Relaxed structures from a DFT study of interstitial O near the interface of amorphous HfO2 on amorphous In3GaZn2O8

They can include metastable forms and reference structures, such as a clean host or a free molecule. Learned potentials proposed many of the starting structures, and made any amorphous part.

A periodic cell (Ga10Hf40In30O161Zn20), relaxed in r2SCAN:
261
Lattice="11 0 0 0 11 0 0 0 26.6804" pbc="T T T"
O 7.889 0.933 0.04
In 1.745 9.222 0.243
O 4.301 5.605 0.293
O 5.081 10.951 0.51
Ga 0.907 4.09 0.745
O 3.53 8.296 0.801
In 9.623 1.871 0.948
O 10.554 5.413 0.898
Zn 5.146 1.828 1.075
O 0.384 7.82 1.129
O 7.003 5.317 1.471
Zn 6.921 7.436 1.469
O 7.36 9.599 1.498
O 8.869 7.34 1.585
In 9.63 9.393 1.784
O 0.601 2.624 1.926
O 0.729 10.22 1.891
In 1.899 0.962 1.971
O 1.961 5.054 2.005
In 4.86 9.51 2.023
In 3.678 6.477 2.087
Zn 7.241 0.4 2.259
In 8.911 5.272 2.336
O 3.612 2.165 2.374
Ga 0.74 6.465 2.387
O 9.241 0.398 2.468
O 6.44 2.272 2.522
Zn 5.954 4.112 2.5
O 9.149 3.201 2.75
O 5.387 7.588 2.782
O 3.137 10.447 2.97
Zn 3.044 3.784 3.292
O 2.129 7.346 3.268
O 4.608 5.01 3.48
O 5.803 10.733 3.557
O 10.527 5.923 3.662
In 1.551 9.252 3.695
Zn 4.265 0.898 3.831
O 10.275 9.088 3.882
Zn 7.773 2.424 3.972
In 0.01 3.391 3.978
O 7.906 5.622 4.24
O 0.695 1.282 4.262
In 9.961 0.122 4.511
In 5.775 6.579 4.671
In 9.251 7.376 4.67
O 1.877 3.926 4.794
O 7.293 8.099 4.873
O 8.027 0.691 4.952
In 6.651 9.947 5.329
O 3.509 1.371 5.486
O 9.8 3.656 5.634
O 7.057 3.097 5.675
O 3.845 6.914 5.682
O 1.853 9.291 5.756
Ga 8.095 4.652 5.855
In 1.546 1.186 6.223
In 2.617 5.264 6.211
O 4.748 9.716 6.329
O 6.323 5.51 6.368
O 10.672 0.047 6.519
Ga 3.36 8.472 6.527
O 9.903 7.944 6.554
Ga 4.261 0.422 6.892
Zn 5.501 3.593 6.87
In 7.635 1.434 6.963
Zn 0.327 9.178 6.974
O 7.469 10.359 7.212
O 5.571 1.576 7.414
O 8.826 5.318 7.447
O 3.826 4.237 7.502
O 1.018 5.539 7.461
In 10.582 3.986 7.664
O 2.733 0.312 7.888
O 0.858 2.269 7.922
Ga 9.147 7.059 7.938
O 9.084 2.332 8.086
Zn 6.364 6.067 8.176
O 2.852 8.098 8.269
In 10.323 0.582 8.561
O 7.538 7.56 8.75
O 6.336 4.085 8.803
O 0.503 9.762 8.861
Zn 1.471 6.728 8.963
In 7.03 9.681 9.1
O 10.418 7.025 9.283
Zn 5.417 1.315 9.422
Zn 2.136 1.948 9.354
In 2.643 9.81 9.51
In 4.312 4.465 9.555
O 4.972 10.382 9.595
O 7.287 1.199 9.705
O 9.059 10.03 9.733
In 8.019 3.359 9.752
O 10.049 4.246 9.798
O 5.272 6.435 9.821
O 3.989 2.447 9.89
O 2.646 5.648 10.232
Ga 10.517 8.799 10.255
O 10.437 1.204 10.518
O 2.315 0.461 10.737
O 1.342 8.014 10.712
Ga 9.803 5.911 10.777
In 7.008 7.066 11.003
In 3.75 7.208 11.086
O 1.654 2.966 11.193
O 8.006 5.262 11.165
O 6.649 9.097 11.175
In 8.535 0.565 11.252
O 9.168 7.663 11.331
In 10.606 3.036 11.59
O 3.545 9.163 11.601
Ga 5.15 10.133 11.566
O 8.496 2.694 11.768
Zn 0.768 0.389 11.85
In 3.56 1.925 11.936
O 4.053 4.079 12.093
In 2.03 4.796 12.111
O 10.809 9.695 12.077
O 5.434 0.894 12.233
O 10.868 5.245 12.181
O 5.383 6.773 12.534
In 1.346 8.351 12.791
Zn 8.052 4.217 12.9
In 9.13 8.799 13.1
O 8.077 10.707 13.05
O 10.812 1.511 13.156
O 2.577 6.593 13.205
Ga 4.982 5.112 13.26
O 2.602 0.999 13.573
O 5.206 9.86 13.682
O 6.398 4.106 13.793
O 10.707 7.511 13.881
O 1.221 3.931 13.963
Zn 5.862 8.05 13.983
O 7.716 7.7 14.063
Hf 6.359 0.426 14.222
Zn 3.378 10.373 14.341
O 9.195 4.6 14.415
Hf 10.971 5.594 14.379
Zn 9.766 0.723 14.674
Hf 1.173 2.035 14.694
O 2.236 8.776 14.686
O 4.313 5.301 15
O 5.195 1.936 15.087
Hf 3.133 6.99 15.35
O 8.072 0.438 15.408
O 0.47 10.949 15.384
Zn 8.28 6.719 15.563
O 10.419 2.431 15.674
O 4.891 7.98 15.673
Hf 5.816 3.901 15.765
O 1.479 5.92 15.841
O 2.448 2.391 16.235
O 5.845 10.773 16.186
O 9.99 5.96 16.263
O 3.106 10.733 16.294
O 7.479 2.807 16.383
Hf 9.244 3.873 16.437
O 6.948 5.455 16.38
Hf 1.356 9.745 16.667
Hf 4.338 1.218 16.849
O 7.637 7.949 17.047
Hf 5.807 8.941 17.203
Hf 7.784 0.922 17.331
O 4.663 3.405 17.341
O 2.503 7.837 17.303
O 10.793 8.298 17.371
O 0.118 4.115 17.609
Hf 0.625 6.424 17.655
O 9.478 10.691 17.671
Hf 2.002 3.316 17.923
O 8.608 4.653 18.229
O 5.943 1.277 18.324
O 9.224 2.08 18.278
Hf 7.064 6.033 18.348
Hf 9.036 8.815 18.338
O 5.297 7.4 18.426
O 4.48 9.906 18.537
O 7.22 10.027 18.522
O 1.288 10.669 18.477
O 3.357 1.885 18.678
O 2.172 5.194 18.706
O 0.882 2.128 19.129
Hf 10.475 0.567 19.247
O 5.959 4.833 19.341
Hf 3.569 8.154 19.345
Hf 5.245 3.006 19.436
Hf 10.027 3.683 19.451
O 10.653 5.891 19.513
O 8.324 7.202 19.502
O 1.456 7.733 19.75
O 10.013 9.489 19.999
Hf 5.902 10.69 20.044
Hf 2.505 0.653 20.075
O 6.822 2.468 20.525
Hf 1.504 5.79 20.614
O 3.619 6.591 20.627
O 4.521 1.028 20.728
O 9.824 1.945 20.742
O 2.717 9.693 20.743
O 8.714 4.512 20.763
O 5.1 9.045 20.95
O 0.643 0.183 21.01
O 0.489 3.994 21.024
O 4.26 3.682 21.11
Hf 9.268 6.369 21.158
Hf 0.686 9.087 21.214
O 7.35 10.69 21.371
O 2.306 1.917 21.698
O 0.071 7 21.921
Hf 7.476 3.499 22.029
Hf 0.345 2.144 22.079
O 8.025 7.646 22.114
Hf 4.375 5.481 22.17
O 6.388 5.229 22.357
O 2.236 5.655 22.48
Hf 4.157 2.13 22.625
Hf 3.905 9.118 22.608
Hf 8.184 9.577 22.693
O 1.956 8.56 22.843
O 10.194 9.461 22.803
O 4.15 0.026 23.122
O 8.806 5.371 23.118
O 6.161 2.381 23.272
O 4.754 7.319 23.318
O 8.819 2.647 23.372
O 4.026 4.036 23.58
O 0.617 0.689 23.74
O 0.44 3.256 23.806
Hf 7.224 6.609 23.801
Hf 1.321 6.865 23.805
O 7.232 8.668 24.264
O 8.556 10.968 24.292
O 3.268 1.877 24.579
Hf 9.735 4.187 24.552
Hf 10.452 10.313 24.714
Hf 7.414 1.782 24.81
O 2.853 5.845 24.833
O 6.11 0.178 24.921
O 10.878 5.939 24.855
O 3.787 9.174 24.869
O 5.763 5.698 24.997
O 0.474 8.576 25.237
Hf 4.123 0.101 25.267
Hf 1.194 1.909 25.285
O 8.364 6.312 25.524
Hf 4.031 4.067 25.572
Hf 4.463 7.308 25.627
O 8.155 3.511 25.667
O 2.334 6.897 25.715
Hf 7.226 9.874 26.09
O 10.828 0.622 26.221
O 5.524 2.878 26.174
O 10.685 3.159 26.202
O 9.235 9.179 26.248
Zn 6.934 4.851 26.312
Hf 10.032 7.147 26.342
O 2.276 3.432 26.352
O 2.38 0.296 26.488
O 6.036 8.186 26.516

A periodic cell (Ga10Hf40In30O161Zn20, charge -2), relaxed in r2SCAN:
261
Lattice="11 0 0 0 11 0 0 0 26.6804" pbc="T T T"
O 7.918 0.966 0.033
O 4.162 5.708 0.347
In 1.794 9.166 0.33
O 5.077 0.024 0.538
Ga 0.871 4.079 0.713
In 9.679 1.81 0.932
O 10.537 5.408 0.934
O 3.646 8.37 0.968
Zn 5.121 1.889 1.066
O 0.281 7.865 1.145
O 6.978 5.274 1.444
Zn 6.876 7.37 1.417
O 7.282 9.634 1.546
O 8.805 7.33 1.647
In 9.623 9.36 1.8
In 1.958 0.944 1.921
O 0.624 2.593 1.904
O 0.761 10.228 1.938
O 1.923 5.051 2.003
In 4.981 9.556 2.078
Zn 7.252 0.472 2.183
In 3.668 6.537 2.182
In 8.876 5.258 2.333
O 3.609 2.194 2.396
Ga 0.684 6.459 2.35
O 9.25 0.376 2.47
O 6.432 2.291 2.541
Zn 5.903 4.121 2.494
O 9.163 3.192 2.77
O 5.439 7.576 2.854
O 3.178 10.472 3.018
Zn 2.994 3.814 3.263
O 2.054 7.344 3.279
O 4.579 5.011 3.511
O 5.836 10.798 3.619
O 10.507 5.906 3.67
In 1.579 9.276 3.711
Zn 4.276 0.942 3.847
O 10.28 9.092 3.908
Zn 7.772 2.417 3.974
In 0.001 3.409 3.97
O 0.679 1.321 4.298
O 7.888 5.612 4.255
In 9.977 0.127 4.504
In 5.802 6.571 4.697
In 9.256 7.373 4.656
O 1.865 3.928 4.807
O 8.06 0.705 4.979
O 7.315 8.087 4.985
In 6.675 9.956 5.341
O 3.515 1.391 5.514
O 7.055 3.093 5.685
O 9.803 3.671 5.653
O 3.843 6.913 5.686
O 1.869 9.292 5.774
Ga 8.098 4.644 5.864
In 1.546 1.207 6.229
In 2.619 5.262 6.208
O 6.313 5.49 6.393
O 4.763 9.712 6.356
O 10.682 0.041 6.531
Ga 3.372 8.47 6.538
O 9.927 7.917 6.554
Ga 4.262 0.418 6.901
Zn 5.494 3.582 6.871
In 7.642 1.438 6.967
Zn 0.328 9.175 6.969
O 7.484 10.366 7.231
O 5.578 1.569 7.428
O 3.821 4.229 7.508
O 8.809 5.311 7.471
O 1.024 5.533 7.471
In 10.58 3.987 7.672
O 2.734 0.312 7.899
O 0.857 2.273 7.934
Ga 9.143 7.058 7.934
O 9.086 2.327 8.1
Zn 6.379 6.05 8.195
O 2.864 8.089 8.28
In 10.324 0.572 8.564
O 6.335 4.067 8.821
O 7.539 7.558 8.756
O 0.506 9.75 8.864
Zn 1.472 6.724 8.967
In 7.03 9.678 9.107
O 10.411 7.015 9.284
Zn 5.425 1.31 9.433
Zn 2.135 1.938 9.357
In 2.649 9.803 9.512
In 4.311 4.456 9.559
O 4.976 10.38 9.599
O 7.293 1.188 9.726
O 9.062 10.021 9.739
In 8.023 3.345 9.764
O 10.049 4.234 9.807
O 5.274 6.422 9.832
O 3.989 2.437 9.892
O 2.645 5.635 10.228
Ga 10.516 8.788 10.253
O 10.439 1.199 10.52
O 2.313 0.451 10.737
O 1.333 7.997 10.707
Ga 9.8 5.9 10.778
In 7.007 7.056 11.019
In 3.748 7.188 11.102
O 1.651 2.956 11.186
O 8.003 5.25 11.173
O 6.647 9.087 11.173
In 8.548 0.552 11.268
O 9.164 7.652 11.334
In 10.606 3.026 11.612
O 3.543 9.152 11.579
Ga 5.151 10.123 11.575
O 8.494 2.683 11.778
Zn 0.772 0.377 11.859
In 3.558 1.918 11.936
O 4.054 4.072 12.088
In 2.024 4.782 12.109
O 10.805 9.684 12.07
O 5.429 0.891 12.231
O 10.866 5.237 12.177
O 5.384 6.764 12.54
In 1.338 8.335 12.781
Zn 8.041 4.203 12.913
In 9.131 8.784 13.107
O 8.073 10.681 13.054
O 10.798 1.488 13.153
O 2.58 6.579 13.17
Ga 4.974 5.103 13.267
O 2.592 0.981 13.554
O 5.207 9.847 13.661
O 6.386 4.096 13.801
O 1.207 3.901 13.943
O 10.707 7.495 13.874
O 7.717 7.666 14.046
Zn 5.866 8.04 13.998
Hf 6.345 0.428 14.233
Zn 3.38 10.363 14.332
O 9.205 4.561 14.408
Hf 10.968 5.576 14.387
O 2.248 8.765 14.64
Zn 9.768 0.692 14.695
Hf 1.167 2.007 14.702
O 4.298 5.295 14.995
O 5.185 1.935 15.089
Hf 3.115 6.989 15.348
O 8.054 0.464 15.397
O 0.471 10.912 15.359
Zn 8.28 6.716 15.575
O 10.423 2.404 15.671
O 4.881 7.971 15.669
Hf 5.798 3.905 15.787
O 1.476 5.883 15.825
O 2.441 2.378 16.222
O 9.988 5.949 16.246
O 5.826 10.758 16.162
O 3.101 10.725 16.268
O 7.466 2.822 16.374
Hf 9.254 3.858 16.444
O 6.921 5.471 16.369
Hf 1.364 9.716 16.674
Hf 4.321 1.212 16.857
O 7.624 7.956 17.028
O 2.459 7.824 17.22
Hf 5.783 8.939 17.208
Hf 7.774 0.94 17.331
O 4.609 3.419 17.332
O 10.785 8.29 17.352
O 0.134 4.117 17.59
O 9.464 10.702 17.64
Hf 0.658 6.425 17.677
Hf 2.019 3.328 17.917
O 9.224 2.102 18.23
O 8.614 4.667 18.205
O 5.932 1.294 18.307
Hf 7.075 6.04 18.341
Hf 9.04 8.821 18.321
O 5.295 7.395 18.437
O 1.292 10.671 18.444
O 4.465 9.911 18.511
O 7.21 10.038 18.492
O 3.345 1.872 18.66
O 2.197 5.196 18.718
O 0.885 2.132 19.098
Hf 10.483 0.566 19.217
O 5.958 4.835 19.291
Hf 10.031 3.692 19.448
Hf 5.196 3.046 19.48
O 10.666 5.878 19.49
O 8.337 7.214 19.481
Hf 3.637 8.135 19.471
O 1.512 7.723 19.709
O 10.045 9.489 19.943
Hf 5.89 10.718 20.007
Hf 2.492 0.647 20.071
O 6.795 2.495 20.509
O 4.508 1.035 20.688
O 9.814 1.927 20.683
O 8.698 4.52 20.739
Hf 1.498 5.792 20.667
O 3.607 6.624 20.806
O 2.714 9.703 20.759
O 5.087 9.049 20.876
O 0.634 0.181 20.974
O 0.462 3.97 21.01
O 4.24 3.71 21.143
Hf 9.263 6.382 21.167
Hf 0.702 9.057 21.226
O 7.324 10.694 21.337
O 2.289 1.892 21.695
O 0.059 7.054 21.825
Hf 7.442 3.536 22.023
Hf 0.309 2.113 22.064
O 7.987 7.651 22.075
O 6.328 5.198 22.424
Hf 4.257 5.538 22.497
O 2.086 5.555 22.535
Hf 4.163 2.094 22.599
Hf 3.965 9.11 22.627
Hf 8.188 9.565 22.634
O 10.176 9.539 22.681
O 2.015 8.516 22.861
O 4.248 0.019 23.081
O 8.81 5.402 23.101
O 6.225 2.308 23.241
O 5.047 7.432 23.22
O 8.887 2.648 23.264
O 4.131 3.844 23.621
O 0.592 0.642 23.712
O 0.448 3.205 23.795
Hf 7.147 6.645 23.806
Hf 1.449 6.876 24.033
O 8.593 10.985 24.23
O 7.351 8.698 24.284
O 3.183 1.76 24.532
Hf 9.755 4.195 24.504
O 3.322 5.985 24.475
Hf 7.514 1.732 24.711
Hf 10.419 10.255 24.677
O 3.959 9.226 24.817
O 0.054 8.349 24.943
O 6.154 0.208 24.951
O 0.009 5.777 24.984
O 5.763 5.735 25.062
Hf 1.191 1.864 25.239
Hf 4.162 0.12 25.27
O 8.138 3.499 25.542
O 8.374 6.291 25.504
Hf 3.961 4.234 25.569
Hf 4.332 7.359 25.712
O 2.233 7.568 25.777
Hf 7.221 9.856 26.109
O 10.865 0.545 26.197
O 10.648 3.114 26.194
O 5.429 3.076 26.289
O 2.223 3.487 26.267
Zn 6.88 4.73 26.289
Hf 9.998 7.12 26.287
O 9.212 9.239 26.339
O 2.405 0.236 26.51
O 6.068 8.196 26.507

A periodic cell (Ga10Hf40In30O161Zn20), relaxed in r2SCAN:
261
Lattice="11 0 0 0 11 0 0 0 26.6804" pbc="T T T"
O 7.906 0.907 0.003
In 1.878 9.127 0.155
O 5.204 10.803 0.496
O 4.755 4.595 0.678
O 3.632 8.13 0.701
Ga 0.873 4.015 0.784
O 10.569 5.331 0.944
In 9.591 1.83 0.98
O 0.648 7.614 1.007
Zn 5.18 1.676 1.134
O 7.15 5.396 1.575
O 9.046 7.358 1.63
Zn 7.074 7.473 1.577
O 7.495 9.579 1.566
In 9.711 9.415 1.79
O 0.791 10.064 1.827
In 1.902 0.858 1.908
O 0.604 2.529 1.92
In 3.813 6.259 1.902
O 2.044 4.941 1.989
In 4.875 9.386 1.998
Zn 5.893 4.074 2.267
Zn 7.277 0.321 2.397
O 3.618 2.04 2.379
In 9.014 5.247 2.416
Ga 0.897 6.398 2.409
O 9.303 0.386 2.503
O 6.512 2.231 2.453
O 5.416 7.479 2.735
O 9.194 3.167 2.804
O 3.152 10.334 2.929
O 2.327 7.262 3.216
Zn 3.136 3.686 3.318
O 4.666 4.936 3.525
O 5.793 10.632 3.572
O 10.661 5.924 3.69
In 1.631 9.118 3.718
Zn 4.239 0.771 3.827
O 10.375 9.075 3.907
Zn 7.755 2.433 3.959
In 0.055 3.326 3.996
O 0.736 1.238 4.275
O 8.038 5.63 4.296
In 10.001 0.096 4.552
In 5.796 6.502 4.639
In 9.316 7.374 4.677
O 1.933 3.825 4.818
O 7.318 8.065 4.816
O 8.039 0.648 4.927
In 6.674 9.887 5.356
O 3.553 1.333 5.473
O 7.118 3.073 5.679
O 9.871 3.645 5.67
O 3.919 6.862 5.777
O 1.907 9.128 5.802
Ga 8.16 4.628 5.872
In 1.589 1.278 6.228
In 2.658 5.218 6.199
O 6.37 5.463 6.35
O 4.783 9.684 6.386
O 10.738 0.06 6.549
O 9.914 7.979 6.564
Ga 3.43 8.409 6.621
Ga 4.296 0.407 6.893
In 7.675 1.41 6.95
Zn 5.54 3.572 6.852
Zn 0.364 9.187 6.982
O 7.516 10.339 7.217
O 5.612 1.555 7.416
O 1.054 5.551 7.441
O 3.848 4.168 7.495
O 8.851 5.333 7.466
In 10.605 4.004 7.692
O 2.748 0.336 7.856
O 0.888 2.304 7.945
Ga 9.154 7.089 7.939
O 9.105 2.316 8.097
Zn 6.455 6.039 8.146
O 2.985 8.087 8.431
In 10.36 0.583 8.585
O 7.555 7.583 8.748
O 6.378 4.046 8.791
O 0.556 9.748 8.883
Zn 1.433 6.699 8.969
In 7.065 9.712 9.122
O 10.423 7.031 9.28
Zn 5.446 1.33 9.431
Zn 2.122 2.047 9.409
In 4.362 4.444 9.539
In 2.667 9.937 9.485
O 4.964 10.402 9.598
O 7.31 1.155 9.728
O 9.107 10.039 9.745
In 8.051 3.341 9.762
O 10.063 4.254 9.812
O 5.343 6.395 9.753
O 4.011 2.447 9.91
O 2.688 5.636 10.187
Ga 10.546 8.792 10.278
O 10.466 1.24 10.531
In 3.756 7.356 10.684
O 2.312 0.524 10.755
Ga 9.804 5.926 10.785
O 1.325 7.915 10.754
In 6.999 7.073 11.035
O 1.662 3.019 11.196
O 8.008 5.276 11.164
O 6.624 9.101 11.157
In 8.584 0.576 11.279
O 9.169 7.678 11.329
In 10.624 3.07 11.642
O 3.514 9.173 11.568
Ga 5.134 10.145 11.578
O 8.507 2.708 11.783
Zn 0.776 0.398 11.879
In 3.567 1.962 11.966
O 4.049 4.097 12.103
In 2.05 4.863 12.087
O 10.833 9.697 12.071
O 5.432 0.912 12.235
O 10.878 5.273 12.178
O 5.247 6.838 12.456
In 1.362 8.348 12.805
Zn 8.093 4.257 12.912
O 8.065 10.692 13.049
In 9.122 8.801 13.106
O 10.791 1.51 13.171
Ga 4.982 5.177 13.219
O 2.262 6.497 13.447
O 2.593 1.007 13.578
O 5.183 9.874 13.665
O 6.414 4.194 13.763
O 1.206 3.91 13.939
O 10.676 7.576 13.928
O 7.663 7.664 13.992
Zn 5.804 8.044 13.957
Hf 6.345 0.444 14.208
O 9.265 4.643 14.4
Hf 0.068 5.659 14.386
Zn 3.372 10.388 14.364
Zn 9.762 0.736 14.713
Hf 1.164 2.054 14.696
O 2.245 8.796 14.707
O 4.327 5.349 14.973
O 5.203 1.983 15.059
O 8.047 0.481 15.398
Hf 3.101 6.985 15.392
O 0.456 10.953 15.385
Zn 8.295 6.765 15.529
O 10.421 2.443 15.707
Hf 5.825 3.953 15.73
O 4.865 8.009 15.673
O 1.511 5.848 15.962
O 2.453 2.446 16.22
O 5.812 10.809 16.168
O 10.012 6.022 16.254
O 3.087 10.786 16.311
O 7.49 2.861 16.357
Hf 9.26 3.932 16.406
O 6.953 5.504 16.357
Hf 1.349 9.772 16.675
Hf 4.318 1.291 16.82
O 7.614 8.005 17.015
Hf 5.773 8.982 17.194
Hf 7.754 0.981 17.318
O 4.683 3.46 17.318
O 2.47 7.867 17.324
O 10.776 8.346 17.389
O 0.08 4.156 17.624
O 9.445 10.744 17.65
Hf 0.611 6.478 17.698
Hf 1.956 3.374 17.902
O 8.604 4.702 18.204
O 5.905 1.328 18.301
O 9.177 2.115 18.306
Hf 7.051 6.066 18.324
Hf 9.001 8.868 18.316
O 5.282 7.434 18.434
O 4.465 9.935 18.546
O 7.189 10.081 18.523
O 1.246 10.724 18.474
O 3.323 1.964 18.66
O 2.153 5.204 18.767
O 0.838 2.183 19.125
Hf 10.429 0.614 19.238
O 5.964 4.867 19.343
Hf 5.209 3.058 19.423
Hf 9.997 3.723 19.449
Hf 3.578 8.191 19.388
O 10.653 5.916 19.534
O 8.313 7.24 19.472
O 1.454 7.751 19.774
Hf 2.456 0.725 20.048
O 9.979 9.543 19.979
Hf 5.873 10.752 20.043
O 6.775 2.452 20.505
O 4.468 1.09 20.703
O 8.641 4.542 20.731
Hf 1.516 5.806 20.669
O 3.593 6.608 20.672
O 2.676 9.769 20.727
O 9.768 2.002 20.761
O 0.595 0.238 20.998
O 5.04 9.099 20.95
O 4.238 3.762 21.123
O 0.453 4.048 21.063
Hf 9.245 6.379 21.116
Hf 0.655 9.154 21.179
O 7.296 10.674 21.401
O 2.249 1.986 21.67
O 0.052 7.023 21.896
Hf 7.46 3.463 22.016
Hf 0.29 2.186 22.091
O 8.013 7.642 22.103
Hf 4.392 5.547 22.237
O 6.407 5.214 22.424
Hf 4.097 2.212 22.587
O 2.246 5.731 22.624
Hf 3.846 9.232 22.615
Hf 8.143 9.57 22.727
O 1.902 8.665 22.83
O 10.164 9.42 22.79
O 4.127 0.144 23.114
O 8.906 5.379 23.08
O 6.104 2.358 23.22
O 4.702 7.401 23.276
O 8.746 2.655 23.419
O 0.558 0.678 23.704
O 4.047 4.125 23.654
Hf 1.141 6.963 23.72
O 0.335 3.256 23.834
Hf 7.349 6.562 23.812
O 7.28 8.579 24.322
O 8.592 10.939 24.288
O 3.123 1.952 24.504
Hf 9.616 4.221 24.65
Hf 10.456 10.275 24.708
O 6.181 0.005 24.813
Hf 7.333 1.74 24.797
O 3.854 9.318 24.839
O 10.959 5.878 24.929
O 5.843 5.886 25.046
Hf 1.083 1.903 25.247
O 2.569 6.916 25.244
O 0.512 8.522 25.201
Hf 4.218 0.293 25.259
O 8.5 6.153 25.521
Hf 4.613 7.506 25.465
O 7.902 3.539 25.638
Hf 3.966 3.797 25.617
O 5.281 2.248 25.93
O 3.299 5.904 26.003
Hf 7.267 9.863 26.141
O 10.844 0.564 26.228
O 10.549 3.113 26.224
O 2.161 3.355 26.334
O 9.293 9.124 26.251
Zn 6.886 4.99 26.419
Hf 10.124 7.112 26.407
O 2.453 0.248 26.483
O 6.126 8.191 26.622
